Simulation summary

When BN adsorbed on Al/Sc-terminated Al3Sc(111) is calculated with rev-vdW-DF2, the shortest B–Al bond length between adsorbate and surface is 2.02 Å, the shortest B–Sc bond length between adsorbate and surface is 2.83 Å, the shortest N–Al bond length between adsorbate and surface is 1.94 Å, the shortest N–Sc bond length between adsorbate and surface is 2.16 Å and the adsorbate B–N bond length is 1.39 Å. When BBB adsorbed on Al-terminated RuAl(100) is calculated with rev-vdW-DF2, the shortest B–Al bond length between adsorbate and surface is 2.15 Å, the shortest B–Ru bond length between adsorbate and surface is 2.37 Å and the d_B–B of the adsorbed species is 1.59 Å. When BO adsorbed on the Al-terminated θ-CuAl2(001) surface is calculated with rev-vdW-DF2, the shortest B–Al bond length between adsorbate and surface is 2.20 Å, the shortest O–Al bond length between adsorbate and surface is 1.84 Å and the adsorbate B–O bond length is 1.32 Å.